[r2SCAN+D4] β-gallium selenide [P63/mmc]: magnetic moment = 0.00 μB per atom